crystal	symmetry	system	theory	remark	result	experimental value
ZnF2(110)	-	reaction ZnI2* → Zn vacancy + ZnI2(g) at a top Zn atom (originally bonded to 5 F), 1.65 nm² cell	rev-vdW-DF2//r2SCAN+rVV10	not checked against measurements; a state may be metastable	energy required for desorption of the etch product 2.05 eV	-
isolated slab with 6 metal-atom layers built from bulk non-polar Pbcn HfO₂ in the (100) orientation	-	Miller indices refer to a 4.9 × 5.7 × 5.2 Å cell, 1 O per 30 Å² cell on each surface replaced by 2 F each	r2SCAN+rVV10	not checked against measurements	mean bond distance from surface O to its 3 nearest-neighbor cations 2.09 Å; average Bader charge of surface O_3c -1.31 e	-
octafluorocyclobutane adsorbed on amorphous SiO2 with 4.1 Si-CH3 per nm²	-	adsorbed without dissociation, 0.69/nm²	r2SCAN+rVV10	one small patch, and a learned potential made the glass	shortest adsorbate-surface F(ads)···Si(surf) contact (non-bonded) 3.21 Å	-
bare Cu(111) slab	-	reaction [C2H3O2]* + HfI4 → I* + [C2H3O2]HfI3* at a full inhibitor layer of acetic acid (bound by AcOH → C2H3O2* + ½ H2; 6.7 per nm²), less one molecule per cell,, 1.48 nm² surface unit cell, gas-phase pressure of 10 Pa	transition-state theory on r2SCAN+rVV10	not checked against measurements; from a constrained structure, not a true saddle; the top may be a constrained point on the way into the layer; with estimated vibrations	log₁₀ of the Arrhenius prefactor for the surface reaction starting from the adsorbed state, in s⁻¹, at 250 °C 14.1; log10 of the first-order rate constant for reaction of the adsorbed species, in s⁻¹, at 250 °C 8.4	-
clean GaN(10-10) surface under −3.0% in-plane strain	-	reaction Ga(CH3)3(g) → Ga(CH3)2* + CH3* (dissociative adsorption; Ga(CH3)2 goes to the N atom and CH3 to the Ga atom) at two bonded surface atoms (bare Ga and bare N), A = 1.24 nm² per surface cell	rev-vdW-DF2//r2SCAN+rVV10	not checked against measurements	adsorption energy before reaction, E(adsorbed) − E(separated) -1.50 eV; reaction energy ΔE, separated reactants → product -2.37 eV	-
amorphous multicomponent oxide with In, Ga and Zn cations in a mole ratio of 1:2:1	-	Ga atom (bonded to 4 O; 3.85 Å from the defect) at an O vacancy (charge 0; the missing O was bonded to 3 In and 1 Ga; nearest metals In at 1.3 Å, Ga at 2.0 Å, In at 2.4 Å, In at 2.5 Å and Zn at 3.1 Å)	DFT-r2SCAN	such values missed their lab check; a learned potential made the glass	⁷¹Ga C_Q 12.9 MHz; EFG asymmetry parameter η 0.67	-
the reaction MoOI4* → MoOI3* + I* on Si-terminated tetragonal MoSi2(112)	-	-	rev-vdW-DF2	-	molybdenum-iodine distance in the activated complex (bond being broken) 3.51 Å; magnitude of the TS imaginary frequency with the slab atoms held fixed 39 cm⁻¹; net charge on the adsorbate at the saddle point (Bader partitioning) -1.75 e; ΔE_ZPE‡ for the forward reaction 0.00 eV	-
an isolated pair of neutral Na and Tl atoms	-	lowest electronic state found, spin-unrestricted	scalar-relativistic ωB97M-V	unlike r2SCAN's	net number of unpaired electrons at 2.4 Å 0.00; net number of unpaired electrons at 2.6 Å 0.00; net number of unpaired electrons at 2.8 Å 0.00	-
Ni2Si	Pnma	off-center H on Si's site	r2SCAN + defect scattering theory	not checked against measurements	orientationally averaged specific residual resistivity (dilute limit) 15.1 μΩ cm per at.%; a-axis residual resistivity per atomic percent in the dilute limit 13.6 μΩ cm per at.%; dilute-limit defect resistivity per at.% for current along b 14.7 μΩ cm per at.%; specific residual resistivity along the c axis (dilute limit) 16.9 μΩ cm per at.%	-
surface product of WF₆ + N-H* → N-WF₅* + HF on a-Si₃N₄ with 4.3 NH₂ and 4.3 NH sites per square nanometer	-	reaction WF5* + H2 → WHF4* + HF, 1.16 nm² surface unit cell, gas-phase pressure of 10 Pa	transition-state theory on rev-vdW-DF2//r2SCAN+rVV10	not checked against measurements; its edge-sharing tetrahedra may be unusually reactive; one patch of a glass that a learned potential made; the adsorbed product is no minimum; the precursor's own reaction is doubtful; the products lie above the transition state; the slab has a lower form	log10(r_net / s⁻¹) per site at 150 °C, competing reactions neglected -13.5; log10(r_net / s⁻¹) per site at 250 °C, competing reactions neglected -9.9; log10(r_net / s⁻¹) per site at 350 °C, competing reactions neglected -7.5; log10(r_net / s⁻¹) per site at 450 °C, competing reactions neglected -5.7	-
RuO4 adsorbed on bare rutile TiO2(110)	-	coverage 0.87 per nm², intact	RPBE-D3//r2SCAN+rVV10	not checked against measurements; depends on the slab's thickness	electronic adsorption energy ΔE_ads, exothermic negative -0.89 eV	-
P21/c ZrO₂ with 6.25% of the cations replaced by Li, charge-balanced by O vacancies at 4.69% site concentration	-	stress-free, Zr₃₀Li₂O₆₁ SQS supercell, one configuration	r2SCAN+rVV10	not checked against measurements	smallest of the three pseudocubic lattice parameters 5.148 Å; intermediate pseudocubic lattice parameter 5.176 Å; longest pseudocubic lattice constant 5.317 Å	-
ligand substitution in water (C₄H₄O₆²⁻ + [Sc(H₂O)₇]³⁺ ⇌ [Sc(C₄H₄O₆)(H₂O)₄]⁺ + 3 H₂O)	-	ligand, in any protonation state: L-tartrate	PBE0-D3(BJ)/SMD//B3LYP-D4 with no outer waters	the same calculation in ωB97M-V/SMD missed its lab check; the method's mean absolute error on like measurements is 8.8 log units	log stability constant (log₁₀ K) at 25 °C 19.1	-
tetragonal perovskite PbTiO₃	-	Cr at an interstitial site	DFT-r2SCAN	a lower state may be missing	local magnetic moment on the Cr atom in charge state +4, within its PAW sphere 1.79 μ_B; local magnetic moment on the Cr atom in charge state +3, within its PAW sphere 2.56 μ_B; local magnetic moment on the Cr atom in charge state +2, within its PAW sphere 2.99 μ_B	-
Ir	Fm-3m	(301) surface, unreconstructed, vicinal to (100)	RPBE on rescaled PBEsol geometries	not checked against measurements	work function Φ 4.99 eV	Ir (fcc, Fm-3m): work function = 5.27 eV (298 K)
bond breaking in a free AlBr molecule to give neutral Al and Br atoms	-	-	r2SCAN-D4//ωB97X-D3(BJ)	not checked against measurements	dissociation energy at 0 K 4.49 eV	-